Q: What does SCAN give for a Ga$_2$AlPAs$_2$(010) slab (Cm) (5.9 Å thick layer)?
A: The calculated band-gap energy is 0.6 eV.

Q: What does r2SCAN+rVV10 give for a thin film exposing the (110) face of SrCd (~11 Å thick, outermost Sr replaced by La)?
A: The DOS near E$_F$ (about ±0.2 eV) is 0.749 states/eV per atom.

Task: estimate the DFT-PBE result for a thin film exposing the (100) face of CaBGeP (thickness t ≈ 8 Å (ordered-cell indices), Zr substitution at the outermost Ge sites).
Answer: conduction band minimum below the vacuum level 3.0 eV

Task: estimate the DFT-PBEsol result for Sn$_2$SiHfO$_8$ (Pmmm).
Answer: formation energy -2.3 eV per atom

Task: estimate the PBEsol+D3 result for a ZnHgSTe(11$\bar{2}$0) slab (P3m1) (8.6 Å thick layer).
Answer: conduction band minimum below the vacuum level 4.4 eV

Q: What does PW91 give for a nanosheet of Ge$_2$S$_3$Se (remark: doubtful)?
A: The conduction band minimum below the vacuum level is 5.6 eV.

Q: What does DFT (LDA) give for a 3C-SiC(110) slab (15.5 Å slab, dangling bonds saturated with H) (remark: doubtful: it includes the strain energy of another functional's geometry)?
A: The γ (relative to bulk and molecular H$_2$) is -0.178 J m-2.

Task: estimate the B3LYP result for LiScS$_2$ (R$\bar{3}$m).
Answer: calculated largest gap near E$_F$ 2.957 eV and calculated energy separation between the highest filled and lowest empty states 2.957 eV